Computed values

When Mn3CuAl4 (space group No. 47) is calculated with r2SCAN, the bulk modulus B is 100 GPa.

We ran r2SCAN on HgInPSe (space group R3m) and found that its net spin moment is 0.0 μB/atom.